Crystal; Space group; Case; Theory; K s-orbital weight at E_F in the free-standing layer [%]; Sb s-orbital weight at E_F in the free-standing layer [%]; Monolayer Sb(p) PDOS fraction at E_F [%]; Te s-orbital weight at E_F in the free-standing layer [%]; Monolayer Te(p) PDOS fraction at E_F [%]; Ti s-orbital weight at E_F in the free-standing layer [%]
K2Ti3Sb2Te2; P-3m1; orbitals: K Sb Te Ti; r2SCAN+rVV10; 21; 0.00; 2; 1; 4; 0.00